DFT results

- cerium protactinium oxide (Ce₂Pa₂O₇) (Fd3̄m): r2SCAN shifted to the HSE06 gap RI (long-wavelength limit) 2.90, ε∞ 8.40, 589 nm refractive index 1.70, energy at which direct absorption first reaches 1 per micrometre 0.95 eV, theoretical onset–gap separation (E_onset − E_gap) 0.05 eV, energy at which direct absorption first reaches 10 per micrometre 1.05 eV
- strontium plutonium oxide (SrPu₂O₈) (C2/m): r2SCAN shifted to the HSE06 gap RI (long-wavelength limit) 2.13, ε∞ 4.54, 589 nm refractive index 2.29, long-wavelength Δn 0.476, birefringence Δn at 589 nm 0.662, energy at which direct absorption first reaches 1 per micrometre 2.73 eV
- Ba4Ga(CN2)N3 (P21/c): r2SCAN shifted to the HSE06 gap RI (long-wavelength limit) 2.30, ε∞ 5.28, 589 nm refractive index 2.46, long-wavelength Δn 0.135, birefringence Δn at 589 nm 0.138, energy at which direct absorption first reaches 1 per micrometre 2.77 eV
- CsSb2S4 (P-1): r2SCAN+rVV10 shifted to the HSE06 gap RI (long-wavelength limit) 2.69, ε∞ 7.26, 589 nm refractive index 3.03, long-wavelength Δn 0.368, birefringence Δn at 589 nm 0.532, energy at which direct absorption first reaches 1 per micrometre 2.43 eV
- Ac2InSbO7 (Imma): r2SCAN shifted to the HSE06 gap RI (long-wavelength limit) 1.97, ε∞ 3.89, 589 nm refractive index 2.01, long-wavelength Δn 0.006, birefringence Δn at 589 nm 0.006, Abbe number 34
- scandium telluride (Sc₂Te₃) (P2₁/m): r2SCAN shifted to the HSE06 gap + spin-orbit coupling RI (long-wavelength limit) 3.30, ε∞ 10.9, 589 nm refractive index 3.82, long-wavelength Δn 0.220, birefringence Δn at 589 nm 0.163, energy at which direct absorption first reaches 1 per micrometre 1.00 eV
- strontium manganese oxide (Sr₄Mn₃O₁₀) (I4/mmm): r2SCAN+U shifted to the HSE06 gap RI (long-wavelength limit) 2.42, ε∞ 5.87, 589 nm refractive index 2.70, long-wavelength Δn 0.011, birefringence Δn at 589 nm 0.110, energy at which direct absorption first reaches 1 per micrometre 2.37 eV
- C10H12F2O2S (P21): r2SCAN+rVV10 shifted to the HSE06 gap RI (long-wavelength limit) 1.69, ε∞ 2.87, 589 nm refractive index 1.73, long-wavelength Δn 0.174, birefringence Δn at 589 nm 0.195, Abbe number 31
- SrTl₂Po₂ (R3̄m): r2SCAN shifted to the HSE06 gap + spin-orbit coupling RI (long-wavelength limit) 3.59, ε∞ 12.9, 589 nm refractive index 4.14, long-wavelength Δn 0.398, birefringence Δn at 589 nm 0.150, energy at which direct absorption first reaches 1 per micrometre 0.94 eV
- Cs₂UIBr₅ (I4mm): r2SCAN+U shifted to the HSE06 gap RI (long-wavelength limit) 1.79, ε∞ 3.19, 589 nm refractive index 1.83, long-wavelength Δn 0.017, birefringence Δn at 589 nm 0.023, Abbe number 24
- GaGeF₅ (Immm): r2SCAN shifted to the HSE06 gap RI (long-wavelength limit) 1.61, ε∞ 2.58, 589 nm refractive index 1.63, long-wavelength Δn 0.031, birefringence Δn at 589 nm 0.029, Abbe number 36
- lanthanum rhodium oxide (LaRhO₃) (Cmcm): r2SCAN shifted to the HSE06 gap RI (long-wavelength limit) 2.52, ε∞ 6.33, 589 nm refractive index 2.66, long-wavelength Δn 0.194, birefringence Δn at 589 nm 0.239, energy at which direct absorption first reaches 1 per micrometre 2.70 eV